Calculated properties

IrSi on N-terminated diamond(111)
functional: r2SCAN with HSE06 band edges
remark: this method failed its lab check
electron Schottky barrier: 1.33 eV
hole Schottky barrier: 3.96 eV

ZrW2(111) [Fd-3m] contact to indium monoselenide (0001) [P-6m2]
functional: r2SCAN+rVV10 with HSE06 band edges
remark: this method failed a lab check: a barrier's change between two metals on one substrate
electron Schottky barrier: 0.65 eV
hole Schottky barrier: 0.46 eV

cobalt monosilicide (100) [P2_13] contact to calcium oxide (100) [Fm-3m]
functional: r2SCAN+rVV10 with HSE06 band edges
remark: this method failed a lab check: a barrier's change between two metals on one substrate
electron Schottky barrier: 2.05 eV
hole Schottky barrier: 3.26 eV

CuZn(110) on top of lithium metasilicate (100)
functional: r2SCAN+rVV10 with HSE06 band edges
electron Schottky barrier: 3.32 eV

nickel monosilicide on a silicon(100) substrate, with segregated Te
functional: r2SCAN with HSE06 band edges
remark: this method failed its lab check
electron Schottky barrier: 0.35 eV
hole Schottky barrier: 0.77 eV

a-B0.8Y0.2O1.5/4H-SiC interface
functional: r2SCAN with hybrid band edges
remark: a learned potential made the glass; this method failed a lab check: barrier for electrons
CBO (B0.8Y0.2O1.5 minus 4H-SiC): 2.699 eV

trimolybdenum silicide (100) [Pm-3n] contact to SiC2N4(100) [Pn-3m]
functional: r2SCAN+rVV10 with HSE06 band edges
remark: this method failed a lab check: a barrier's change between two metals on one substrate
electron Schottky barrier: 2.12 eV
hole Schottky barrier: 3.44 eV

nickel monoaluminide (110) on top of rutile-type germanium dioxide (100)
functional: r2SCAN+rVV10 with HSE06 band edges
electron Schottky barrier: -0.41 eV

ML antimony telluride/1T-TaS2
functional: r2SCAN+rVV10 with HSE06 band edges
remark: this method failed a lab check: a barrier's change between two contacts, against spectra
electron Schottky barrier: 0.444 eV
hole Schottky barrier: 0.29 eV

ML phosphorene/rhenium(0001)
functional: r2SCAN+rVV10 with HSE06 band edges
remark: the sheet didn't stay whole; this method failed a lab check: a barrier's change between two contacts, against spectra
electron Schottky barrier: 0.597 eV
hole Schottky barrier: 0.92 eV

copper(001) on top of Al2SiO5(101)
functional: r2SCAN+rVV10 with HSE06 band edges
electron Schottky barrier: 2.87 eV

zirconium dodecaboride on an AlGaN2(10-10) substrate
functional: r2SCAN with HSE06 band edges
remark: this method failed its lab check
electron Schottky barrier: 1.91 eV
hole Schottky barrier: 2.27 eV